- elpasolite Cs2LiYCl6, uniaxial strain ∥ [110]: +2%: DFT-PBEsol average electron effective mass 1.26 m_e
- 8H-SiC in P6_3mc, uniaxial strain ∥ [1-100]: +1.6%: GFN1-xTB (tight binding) average electron effective mass 0.53 m_e; vs measured: unstrained SiC (phase not stated): electron mass = 0.6 m_e
- NbCl5 in I4/m: DFT-r2SCAN average electron effective mass 1.35 m_e
- TiO2(B) in C2/m: AM05 average electron effective mass 1.98 m_e; vs measured: TiO2 (anatase, I41/amd): electron mass = 1 m_e (single crystal)
- ScInN2 in R-3m: DFT-PBE (remark: doubtful) average electron effective mass 0.70 m_e
- Ga5InP4As2 in Cm: DFT-PBEsol average electron effective mass 0.08 m_e
- GaAlN2 in Cm, uniaxial [010] strain of +1%, laterally clamped: DFT-PBEsol average electron effective mass 0.24 m_e
- Pb2TiSnO6 in P4/mmm: DFT-PBE (remark: doubtful) average electron effective mass 0.76 m_e
- GaAl6PAs6 in Cm: AM05 (remark: doubtful) average electron effective mass 0.33 m_e
- Na4SrTe2F2 in P4/mmm: PBE+D3(BJ) average electron effective mass 0.37 m_e
- Mg3Zn5O8 in Imm2, +1.5% biaxial strain in (010), no Poisson relaxation: DFT-PBE average electron effective mass 0.24 m_e
- ZnSiO3 in Cm: DFT-PBEsol average electron effective mass 0.33 m_e